DFT results

- ordered YAuSi0.5Ge0.5 (Cm): DFT (r2SCAN) Debye temperature from elastic constants 267.4 K
- Ti3MoRh (Cmcm): DFT (PBEsol) Debye temperature from elastic constants 425.2 K
- CuI2Cl (P21/m): DFT (r2SCAN) Debye temperature from elastic constants 154.7 K
- TiMnFeCo (F-43m): DFT (PBEsol) Debye temperature from elastic constants 508.8 K
- Ag3PTe4 (Pmn21): PET-OMat-S (machine-learned potential) Debye temperature from elastic constants 145.5 K
- ordered Ta0.5Nb1.5C (Pmn21): DFT (PBEsol) Debye temperature from elastic constants 514.4 K
- Ir2RhAl8 (Immm): DFT (PBEsol) Debye temperature from elastic constants 411.3 K
- CdSnO3 (P21/m): DFT (PBEsol) Debye temperature from elastic constants 308.7 K
- wolframite-type FeVO4 (P2/c): DFT (PBEsol) (remark: not the ground state) Debye temperature from elastic constants 545.2 K
- CsLiTlBi (R3m): DFT (PBEsol) Debye temperature from elastic constants 119.7 K
- TaNbMoMn (P4mm): DFT (PBEsol) Debye temperature from elastic constants 370.9 K
- AuAg2Sn (I-4m2): DFT (PBEsol) Debye temperature from elastic constants 169.1 K
- Ca2Pd6Ga (C2/m): DFT (r2SCAN) Debye temperature from elastic constants 267.6 K
- Y3C (Immm): DFT (PBEsol) (remark: doubtful: it relaxed to a cell whose proportions differ from the given one's by over 8%) Debye temperature from elastic constants 316.2 K
- BaSr3Po4 (Pm-3m): hybrid DFT (HSE06) Debye temperature from elastic constants 163.3 K
- Ti3Ir2CuGaAl2 (Amm2): DFT (PBEsol) Debye temperature from elastic constants 433.1 K